Simulation summary

V$_2$CP MAX phase
functional: r2SCAN-L
E$_f$: -0.76 eV atom⁻¹

D019 SnNi$_3$, (0001) plane strained biaxially by +0.8%
functional: HSE06
lowest q = 0 optical phonon frequency ν$_{opt}$ (minus sign if imaginary): 97.17 cm⁻¹